First-principles data

SCAN gives cubic Ir₃Cr [Pm-3m] (+2% uniaxial strain along [111]) a magnetic moment per atom of 0.36 μ_B/atom.
r²SCAN+rVV10 gives orthorhombic Mo₂ReNbSe₈ [Pmm2] (+3% biaxial strain in the (010) plane) (remark: without LO-TO splitting) a highest-frequency Γ mode without LO–TO splitting of 312 1/cm.
HSE gives γ′-trinickel aluminide (+2% uniaxial strain along [001]) (remark: without LO-TO splitting) a highest-frequency Γ mode without LO–TO splitting of 333 1/cm.
r²SCAN+D3(BJ) gives BaTiP2O8 [P-3m1] (remark: doubtful) an average electron effective mass of 1.27 m_e.
GGA-PBEsol predicts that orthorhombic ordered InP₀.₆As₀.₄ [Imm2] has a Debye temperature (elastic) of 269.2 K.
GGA-PBEsol predicts that tetragonal Ag₄ZrMg₃ [P4/mmm] (remark: without LO-TO splitting) has a highest-frequency Γ mode without LO–TO splitting of 243 1/cm.
GGA-PBEsol predicts that monoclinic InAg₃Sr₂ [Cm] has a formation enthalpy of -0.32 eV atom⁻¹.
GGA-PBEsol gives tetragonal InCuSn₂ [P4/mmm] an average volume per atom of 22.2 Å^3/atom.